Calculated properties

Q: What does PBEsol give for B2 ruthenium monosilicide?
A: The formation energy from the elements is -0.72 eV/atom.
Measurements on RuSi (phase not stated) find a formation enthalpy of -15.9 kcal/mol (298 K).

Q: What does revTPSS give for ScInN2 (space group P3m1)?
A: The formation energy from the elements is -0.76 eV/atom.

Task: estimate the PBE result for VWCN (space group P3m1).
Answer: formation energy from the elements -0.57 eV/atom

Task: estimate the PBE result for NbVN2 (space group P-6m2).
Answer: formation energy from the elements -1.35 eV/atom

Task: estimate the r2SCAN result for TiTaNbAl5 (space group P4/mmm).
Answer: formation energy from the elements -0.39 eV/atom

Task: estimate the PET-OMAD-S (machine-learned potential) result for chalcopyrite copper gallium telluride.
Answer: formation energy from the elements -0.22 eV/atom
In the lab, CuGaTe2 (I-42d) shows a formation enthalpy of -168.2 kJ/mol.

Task: estimate the PET-OMAD-S (machine-learned potential) result for HfTaC2 (space group P4/nmm).
Answer: formation energy from the elements -0.88 eV/atom

Task: estimate the AM05 result for YNi2P2 (space group I4/mmm).
Answer: formation energy from the elements -1.13 eV/atom

Task: estimate the PET-OMAD-S (machine-learned potential) result for Sc3TiN4 (space group Pm-3m).
Answer: formation energy from the elements -2.05 eV/atom

Q: What does r2SCAN give for ordered Sn0.25Si0.75 (space group P-4m2)?
A: The formation energy from the elements is 0.13 eV/atom.

Task: estimate the PBEsol result for Ba2BeN2 (space group I4/mmm).
Answer: formation energy from the elements -0.76 eV/atom

Task: estimate the r2SCAN result for Zr2HfC3 (space group I4/mmm) (remark: doubtful: it includes the strain energy of another functional's geometry).
Answer: formation energy from the elements -1.10 eV/atom

Task: estimate the PET-OMAD-S (machine-learned potential) result for ordered Na1.75Li0.25Se (space group P-43m).
Answer: formation energy from the elements -1.05 eV/atom

Q: What does r2SCAN give for Nb2HfC (space group P63/mmc)?
A: The formation energy from the elements is -0.38 eV/atom.

Q: What does r2SCAN give for ordered Cd0.5Zn0.5O (space group I41/amd)?
A: The formation energy from the elements is -1.36 eV/atom.

Q: What does r2SCAN give for Mg2Ni3B (space group R-3m)?
A: The formation energy from the elements is -0.19 eV/atom.

Q: What does PET-OMAD-S (machine-learned potential) give for Li2ZnGe (space group F-43m)?
A: The formation energy from the elements is -0.35 eV/atom.

Q: What does PBEsol give for In2AlP2As (space group I-4m2)?
A: The formation energy from the elements is -0.30 eV/atom.

Q: What does PBE+SOC give for AuCuIn (space group F-43m) (remark: doubtful: it includes the strain energy of another functional's geometry)?
A: The formation energy from the elements is 0.00 eV/atom.

Q: What does PW91 give for SiTiN2 (space group P4/nmm) (remark: doubtful: it includes the strain energy of another functional's geometry)?
A: The formation energy from the elements is -0.81 eV/atom.

Task: estimate the SevenNet-0 (machine-learned potential) result for W2TaC3 (space group P-6m2).
Answer: formation energy from the elements -0.12 eV/atom

Task: estimate the PW91 result for LaCu2 (space group P6/mmm).
Answer: formation energy from the elements -0.24 eV/atom

Task: estimate the PBE+D3 result for ordered Ba0.25Sr0.75 (space group Fm-3m) (remark: doubtful: it includes the strain energy of another functional's geometry).
Answer: formation energy from the elements 0.01 eV/atom

Task: estimate the LDA result for RuMo (space group P-3m1).
Answer: formation energy from the elements 0.12 eV/atom